First-principles data

Formula	Theory	C-H bond length in the transition state (breaking bond) [angstrom]	Imaginary frequency of the transition state (magnitude, rigid slab) [cm^-1]	net adsorbate charge at the transition state from Bader analysis [e]	ΔE_ZPE‡ for the forward reaction [eV]
conversion of the ring species cyclo[CH2CH2CH2CH2CH2CH2CH2CH2]* to cyclo[CH2CH2CH2CH2CH2CH2CH2CH]* with release of H* onto Ir(111)	rev-vdW-DF2	1.60	761	0.12	-0.14
the reaction CH3CH2CH3* → CH3CH2CH2* + H* on Mo(321)	rev-vdW-DF2	1.38	794	-0.28	-0.16
C6H6(ad) → cyclo-CCHCHCHCHCH(ad) + H(ad) on ruthenium (0001)	rev-vdW-DF2	1.66	842	-0.49	-0.16
CH2C* dissociation to CHC* + H* at the (111) surface of rhodium	rev-vdW-DF2	1.48	828	-0.44	-0.19